DFT results

Au3Pt in R-3m, (11-20) slab, thickness t = 8.5 Å | v2-sregTM (remark: doubtful) | N(E) within ~0.2 eV of EF 0.480 states/eV per atom
In5NiPd6 in Immm, (001) slab, thickness t = 19.4 Å | HSE06 | theoretical Eg 0.00 eV
MnSb2 in Pa-3, (001) slab, thickness t = 9.7 Å | HSE06 | magnetization M 1.07 μB per atom
InNaK2P2 in C2/c, sulfur incorporated on the phosphorus sublattice (S_P), site fraction 1/8 | r2SCAN (remark: doubtful: it includes the strain energy of another functional's geometry) | ΔE_sub -0.45 eV
ZrGeSSe3 in P1 | PET-MAD-S 1.6 (machine-learned potential) (remark: doubtful: it includes the strain energy of another functional's geometry) | Zr2SSe3–Ge2SSe3 mixing energy (P-1 endmembers as reference) 53.63 meV/atom
Ti2C in P-3m1, neutral native titanium interstitial (Ti_i), 27-atom simulation cell, Ti-rich chemical potentials | PBEsol | energy of formation 3.75 eV
GaAgSc in P63/mmc, tantalum incorporated on the scandium sublattice (Ta_Sc), site fraction 1/12 | r2SCAN | ΔE_sub 1.57 eV
Al2CuPd6 in Fmmm | PET-OMAD-S (machine-learned potential) | volume 13.9 Å³ per atom
InCdTlBr6 in P312, (11-20) slab, thickness t = 7.0 Å | LDA | E_vac − E_VBM 7.22 eV
hcp Ni in P63/mmc, (11-20) slab, thickness t = 7.3 Å | LDA | workfunction 4.90 eV [lab value: Ni (Fm-3m): work function = 5 eV (approximate value, photoelectric)]
Bi2GaZr3Hf3 in P-62m, (10-10) slab, thickness t = 13.2 Å | PBEsol | γ_surf 1.56 J/m²
Ni3Sc2Si in P63/mmc, neutral nickel vacancy (V_Ni), 36-atom supercell, elemental reference states | SOGGA11 (remark: doubtful: it includes the strain energy of another functional's geometry) | energy of formation 1.87 eV